According to r²SCAN, an O atom (bonded to 3 Ga; to 1 In and 2 Ga without the defect; 2.85 Å from the defect) at interstitial H (charge -1; as a hydroxyl; nearest metals Zn at 2.3 Å, Ga at 2.4 Å, Zn at 2.9 Å, In at 2.9 Å and Ga at 3.0 Å) in amorphous mixed oxide of indium, gallium and zinc in the atomic proportions 1:2:1 (remark: not checked against measurements; a learned potential made the glass; metals trap two of the electrons, and in HSE06 such forms are almost never as stable as charge +1; includes a lasting rearrangement of the glass; without the cell's charged background, about 0.2 eV higher per unit of positive charge; with the core hole its sign may differ) has a ΔE_B(O 1s, initial state) with respect to the pristine-film O average of -0.28 eV and an initial-state O 1s core-level binding energy shift relative to the same atom in the defect-free structure of 0.07 eV.
At the r²SCAN level, an O atom (bonded to 1 In, 1 Ga and 1 Zn; 2.89 Å from the defect) at interstitial H (charge -1; as H on metal; nearest metals In at 1.9 Å, In at 2.1 Å, Ga at 3.1 Å, Ga at 3.1 Å and Zn at 3.4 Å) in low-density non-crystalline InGaZnO4 (mass density 5.24 g/cm³) (remark: not checked against measurements; a learned potential made the glass; usually not the lowest form at this charge; without the cell's charged background, about 0.2 eV higher per unit of positive charge; with the core hole its sign may differ) shows a ΔE_B(O 1s, initial state) with respect to the pristine-film O average of -0.16 eV and an initial-state O 1s core-level binding energy shift relative to the same atom in the defect-free structure of -0.18 eV.
At the r²SCAN level, an O atom (of a hydroxyl; neighbours Zn at 1.99 Å (which has 4 O), Zn at 2.01 Å (4 O), Zn at 2.02 Å (4 O); H at 0.995 Å; 1.0 Å from the defect) at interstitial H (charge +1; as a hydroxyl; nearest metals Zn at 2.5 Å, Zn at 2.5 Å, Zn at 2.5 Å, Zn at 2.6 Å and Zn at 2.7 Å) in amorphous InZnO_x (In/Zn = 1/3) (remark: not checked against measurements; a learned potential made the glass; without the cell's charged background, about 0.2 eV higher per unit of positive charge; with the core hole its sign may differ) shows a ΔE_B(O 1s, initial state) with respect to the pristine-film O average of 0.98 eV and an initial-state O 1s core-level binding energy shift relative to the same atom in the defect-free structure of 0.79 eV.
At the r²SCAN level, an O atom (bonded to 2 In, 1 Ga and 1 Zn; to 1 In, 1 Ga and 1 Zn without the defect; 3.54 Å from the defect) at an O vacancy (charge +2; the missing O was bonded to 2 In and 1 Zn; nearest metals Zn at 2.0 Å, In at 2.3 Å, In at 2.6 Å, Ga at 3.2 Å and Zn at 3.3 Å) in amorphous mixed oxide of indium, gallium and zinc in the atomic proportions 3:1:2 (remark: not checked against measurements; a learned potential made the glass; without the cell's charged background, about 0.2 eV higher per unit of positive charge; with the core hole its sign may differ) shows a ΔE_B(O 1s, initial state) with respect to the pristine-film O average of 0.18 eV and an initial-state O 1s core-level binding energy shift relative to the same atom in the defect-free structure of 0.35 eV.
According to r²SCAN, an O atom (bonded to 2 Ga and 1 Zn; 3.07 Å from the defect) at interstitial H (charge -1; as H on metal; nearest metals Zn at 1.6 Å, Ga at 2.2 Å, Ga at 2.4 Å, Ga at 2.9 Å and Ga at 3.0 Å) in amorphous Ga-Zn oxide (Ga:Zn = 1:1) (remark: not checked against measurements; a learned potential made the glass; usually not the lowest form at this charge; without the cell's charged background, about 0.2 eV higher per unit of positive charge; with the core hole its sign may differ) has a ΔE_B(O 1s, initial state) with respect to the pristine-film O average of 0.12 eV and an initial-state O 1s core-level binding energy shift relative to the same atom in the defect-free structure of -0.15 eV.
According to r²SCAN, an O atom (bonded to 2 In and 2 Zn; 1.88 Å from the defect) at interstitial H (charge +1; as a hydroxyl; nearest metals Zn at 2.4 Å, Ga at 2.5 Å, Zn at 2.7 Å, Zn at 2.7 Å and Zn at 2.7 Å) in amorphous In-Ga-Zn oxide (In:Ga:Zn = 1:1:4) (remark: not checked against measurements; a learned potential made the glass; includes a lasting rearrangement of the glass; without the cell's charged background, about 0.2 eV higher per unit of positive charge; with the core hole its sign may differ) has a ΔE_B(O 1s, initial state) with respect to the pristine-film O average of 0.22 eV and an initial-state O 1s core-level binding energy shift relative to the same atom in the defect-free structure of 0.27 eV.
At the r²SCAN level, an O atom (neighbours Ga at 1.79 Å (which has 4 O), Ga at 1.89 Å (3 O), Ga at 2.00 Å (5 O); 2.77 Å from the defect) at an O vacancy holding one H (charge +1; as H on metal; the missing O was bonded to 2 In and 2 Ga; nearest metals In at 2.2 Å, Ga at 2.4 Å, Ga at 2.4 Å, In at 2.8 Å and Ga at 3.4 Å) in amorphous In-Ga oxide (In:Ga = 1:1) (remark: not checked against measurements; a learned potential made the glass; without the cell's charged background, about 0.2 eV higher per unit of positive charge; with the core hole its sign may differ) shows a ΔE_B(O 1s, initial state) with respect to the pristine-film O average of 0.20 eV and an initial-state O 1s core-level binding energy shift relative to the same atom in the defect-free structure of 0.43 eV.
At the r²SCAN level, an O atom (bonded to 2 In and 1 Ga; to 2 In and 2 Ga without the defect; 2.57 Å from the defect) at an O vacancy holding one H (charge -1; as H on metal; the missing O was bonded to 3 In and 1 Ga; nearest metals In at 2.1 Å, Ga at 2.2 Å, In at 2.5 Å, In at 2.7 Å and In at 3.7 Å) in amorphous InGaO_x (In/Ga = 3/1) (remark: not checked against measurements; a learned potential made the glass; it may ionize in a larger cell; metals trap two of the electrons, and in HSE06 such forms are almost never as stable as charge +1; without the cell's charged background, about 0.2 eV higher per unit of positive charge; with the core hole its sign may differ) shows a ΔE_B(O 1s, initial state) with respect to the pristine-film O average of -0.17 eV and an initial-state O 1s core-level binding energy shift relative to the same atom in the defect-free structure of -0.23 eV.